Computed values

Compound & Space group & System & Theory & Remark & Result \\
\hline
ZrSiC$_2$ & P6$_3$mc, hexagonal & -2.25% biaxial strain in the (0001) plane, other dimensions held & LDA & - & calculated band-gap energy 0.71 eV \\
ScAgPdIn & F$\bar{4}$3m, cubic & - & MACE-MPA-0 (machine-learned potential) & - & C44 54.94 GPa; Poisson's ratio (Voigt–Reuss–Hill average) 0.363 \\
Hf$_2$Cd & I4/mmm, tetragonal & on the lattice of Hf2Sb & r2SCAN+SOC & - & calculated band-gap energy 0.00 eV \\
Be$_2$Zn$_2$TeSe$_3$ & Pm, monoclinic & -1% biaxial strain in the (100) plane & r2SCAN+SOC & - & calculated minimum direct band gap 1.863 eV \\
AgMgVSO$_3$ & P1, triclinic & - & LDA & doubtful: it includes the strain energy of another functional's geometry & formation energy from the elements -1.89 eV/atom \\
TiNi$_2$Al$_9$ & P$\bar{1}$, triclinic & - & PBEsol & - & electronic DOS in a window of about ±0.4 eV centered on the Fermi energy 0.474 states/eV per atom; Hill shear modulus 42.63 GPa; isotropic Young's modulus in the Voigt–Reuss–Hill (VRH) scheme 113.2 GPa; Γ-point frequency of the computational cell's topmost phonon branch 388.1 cm-1; Poisson's ratio (Voigt–Reuss–Hill average) 0.328; polycrystalline P-wave velocity 6.545 km s⁻¹ \\
MoAs2 & P63/mmc & on the lattice of CrAs2 & HSE12s & without LO-TO splitting & top zone-centre optical mode 471 cm-1 \\
GaB2P2Sb & P3m1 & - & r2SCAN & without LO-TO splitting & top zone-centre optical mode 723 cm-1 \\
RbN$_3$ (rubidium azide) & P4/mmm, tetragonal & - & MS1 & - & cell volume per atom 20.4 Å^3/atom \\
RhAl$_3$S$_6$ & R$\bar{3}$, rhombohedral & -0.8% uniaxial strain along [0001] & PBEsol & without LO-TO splitting & top zone-centre optical mode 399 cm-1 \\
MgAg2Al2 & C2/m & at 3 GPa & EAM (force field) & doubtful: it relaxed to a cell whose proportions differ from the given one's by over 8% & cell volume per atom 17.7 Å^3/atom \\
GeTiO$_4$ & P2/c, monoclinic & - & PET-OMAD-S (machine-learned potential) & without LO-TO splitting & top zone-centre optical mode 777 cm-1 \\
HfNbSnS$_6$ & R3, rhombohedral & - & HSE06+D3(BJ) & - & cell volume per atom 20.9 Å^3/atom \\
Zn$_6$TiO$_8$ & Fm$\bar{3}$m, cubic & +1.5% uniaxial strain along [111] & HISS & - & calculated minimum direct band gap 4.291 eV \\
Pd$_3$RuSi$_8$ & Pm$\bar{3}$m, cubic & - & SevenNet-0 (machine-learned potential) & - & bulk modulus K 129 GPa \\
Ta$_2$HfMoP$_4$ & Pmm2, orthorhombic & - & HSE06 & - & calculated band-gap energy 0.00 eV \\